Calculated properties

Crystal  Space group  Case  Theory  Remark  Change in the rigid work of separation per La atom (from the pure crystal's) [eV]  Peak traction (in rigid separation, estimated at r2SCAN's peak opening) [GPa]  Relative change in the peak traction (from the pure crystal's, estimated at r2SCAN's peak opening) [%]
molybdenum (Mo)  Im-3m, cubic  cleavage along a (100) plane doped with La at Mo sites, 2.52 La atoms/nm² (1 per 4 primitive surface cells), charge-neutral supercell, cleaved between atomic layers 1.58 Å apart  PBEsol on rescaled r2SCAN geometries  not checked against measurements; may be of another magnetic state  -3.41  32.9  -22.1